Computed values

Calculations on Mg incorporated on the Nb sublattice in niobium disilicide [P6₂22, #180] with r2SCAN yield a Bader charge of Mg of 1.64 e, a magnetic moment of Mg of 0 μB, a relaxation volume of 2.9 Å³, a shortest Mg-Si distance of 2.64 Å and a shortest Mg-Nb distance of 3.25 Å.
With r2SCAN, we obtain for Mg on Re's site in Re [P63/mmc] a Bader charge of Mg of 1.58 e, a magnetic moment of Mg of 0 μB, a relaxation volume of 1.4 Å³ and a shortest Mg-Re distance of 2.77 Å.
With r²SCAN on r²SCAN+rVV10 geometries, we obtain for a surface Mg atom (bonded to 4 O, and to 2 F of the adsorbate; level with the adsorbate-free surface's top heavy atom) beside the adsorbed product of the step WF6 → WF5* + F* on bare MgO(100) (coverage 0.71 per nm²) (remark: the product may have lower forms) a Bader charge of Mg (ground state) of 1.68 e and a Bader charge of Mg (with the core hole, counting its charge) of 2.31 e.
With r2SCAN, we obtain for interstitial Mg in amorphous Na₂Si₂O₅ (charge state 0, averaged over the lowest-energy site in each cell) (remark: a learned potential made the glass) a Bader charge of Mg of 1.75 e and a net spin moment of 0.0 μB.